Computed values

| compound | symmetry | case | method | remark | Seebeck coefficient (1e+18 cm⁻³ doping, 300 K) [μV K⁻¹] | Seebeck coefficient (1e+19 cm⁻³ doping, 300 K) [μV K⁻¹] | Seebeck coefficient (1e+20 cm⁻³ doping, 300 K) [μV K⁻¹] | Seebeck coefficient (1e+21 cm⁻³ doping, 300 K) [μV K⁻¹] |
|---|---|---|---|---|---|---|---|---|
| CdSe | P6_3mc | valence-band holes | r²SCAN with spin–orbit coupling | The undoped crystal's own electrons and holes change the coefficient by 10 μV/K or more up to 10¹⁸ per cm³ at 900 K, and the second set's often at heavier doping and lower temperature too. Those values hang on the gap, and on giving electrons and holes the same relaxation time. r2SCAN usually makes a gap too narrow. HSE06 gives these bands a gap of 1.43 eV | 515 | 319 | 139 | 37 |